DFT results

formula  space group  system  measured  method  calculated smallest direct gap [eV]
zinc blende gallium monoarsenide  -  +1.6% [110] uniaxial strain, lateral dimensions fixed  unstrained GaAs (F-43m): band gap 1.43 eV (bulk)  r2SCAN0  1.720
Sb2Se2Te  R-3m  -  -  rev-vdW-DF2  0.166
zirconium disulphide  P63mc  using the SnS2 cell parameters  -  PBE  1.400
PbSiP2  P3m1  +0.8% (0001) biaxial strain  -  r2SCAN+rVV10  1.105